First-principles data

Crystal  Space group  Functional  Bulk modulus [GPa]
hexagonal sodium niobium oxide NaNbO2  P63/mmc  PET-OMAD-S (machine-learned potential)  148